Calculated properties

Fe3CoB2 (space group Fmm2)
functional: LDA
lattice constant a: 4.088 Å
lattice constant b: 6.920 Å
lattice constant c: 7.001 Å
density: 8.320 g/cm³
mean distance to the nearest neighbour: 2.084 Å
shortest distance between two atoms: 2.044 Å

Rb2CaSnCl6 (space group R3), Ba substituting for Rb (site 1 of 2), 1 in 6
functional: PBE
lattice constant a: 7.902 Å
lattice constant c: 18.30 Å
mean distance from the doped site to its 6 nearest neighbours: 3.195 Å
change in volume per atom: 0.357 %

MoWS$_4$ (molybdenum tungsten sulfide) (space group P$\bar{6}$m2), substitutional Sb impurity at the Mo site (SbMo), (0001)-oriented, in-plane biaxial strain of -1%, 1 of 4 sites doped
functional: PBE+D3(BJ)
lattice constant a: 3.119 Å
lattice constant c: 12.14 Å
mean distance from the doped site to its 6 nearest neighbours: 2.507 Å
change in volume per atom: -0.022 %

NiO (space group Fm-3m), Al substituting for Ni, 6.25% Al
functional: PBEsol
remark: not the ground state; doubtful: the cells may be in different spin or electronic states, so their differences needn't come from the stated change
lattice constant a: 4.114 Å
change in volume per atom: 1.246 %

orthorhombic perovskite BaTiO$_3$, substitutional Cl impurity at the O site (ClO) (next to 1 Ti), doped with 8.33% chlorine and biaxially strained by +0.5% in the (001) plane
functional: PBE
lattice constant a: 4.002 Å
lattice constant b: 5.841 Å
lattice constant c: 6.011 Å
mean distance from the doped site to its nearest neighbour: 2.407 Å
change in volume per atom: 2.653 %

Ru, substitutional Pt dopant (PtRu), substituted fraction x = 1/36
functional: PBE
lattice constant a: 2.723 Å
lattice constant c: 4.298 Å
mean distance from the doped site to its 12 nearest neighbours: 2.720 Å
change in volume per atom: 0.340 %

Cs$_3$Y$_3$N$_2$ (cesium yttrium nitride) (space group P$\bar{6}$2m)
functional: PBE
lattice constant a: 7.037 Å
lattice constant c: 7.420 Å

InS (indium sulfide) (space group P6$_3$/mmc)
functional: PBE+D3(BJ)
lattice constant a: 3.869 Å
lattice constant c: 16.12 Å
density: 4.667 g/cm³
mean distance to the nearest neighbour: 2.528 Å
mean spacing of the layers: 8.061 Å
experiment: InS (Pnnm): density = 5.18 g/cm³